SbAsTe3 in C2/m
functional: strained cells' levels (r²SCAN, without spin-orbit coupling)
electrons' deformation potential: 2.4 eV

Ba2YGaTe5 in Cmc21
functional: strained cells' levels (r²SCAN, without spin-orbit coupling)
electrons' deformation potential: 3.6 eV

HgCd4Ga2Se8 in I-4m2, temperature: 600, bands: hse06, carriers: electrons, doping: 19
functional: strained cells' levels (r²SCAN, without spin-orbit coupling)
electrons' deformation potential: 4.5 eV

O16 Si1 Sn7 in Immm
functional: strained cells' levels (r²SCAN, without spin-orbit coupling)
electrons' deformation potential: 10.2 eV

chalcopyrite ZnGeAs2, temperature: 600, bands: hse06, carriers: electrons, doping: 19
functional: strained cells' levels (r²SCAN, without spin-orbit coupling)
electrons' deformation potential: 7.9 eV

Al2 Mg1 Te4 in I-4
functional: strained cells' levels (r²SCAN, without spin-orbit coupling)
electrons' deformation potential: 1.6 eV

Au1 S2 Sc1 in R-3m
functional: strained cells' levels (r²SCAN, without spin-orbit coupling)
electrons' deformation potential: 2.1 eV

Be2 Ge1 P4 Sn1 in I-4
functional: strained cells' levels (r²SCAN, without spin-orbit coupling)
electrons' deformation potential: 1.6 eV

Mg2GeSiN4 in Pmn21
functional: strained cells' levels (r²SCAN, without spin-orbit coupling)
electrons' deformation potential: 5.1 eV

Se1 Te1 Zn2 in P-4m2
functional: strained cells' levels (r²SCAN, without spin-orbit coupling)
electrons' deformation potential: 5.1 eV

Cu2 Ga2 S1 Se3 in C2
functional: strained cells' levels (r²SCAN, without spin-orbit coupling)
electrons' deformation potential: 6.9 eV

Bi4 In2 S9 in P-3c1
functional: strained cells' levels (r²SCAN, without spin-orbit coupling)
electrons' deformation potential: 3.1 eV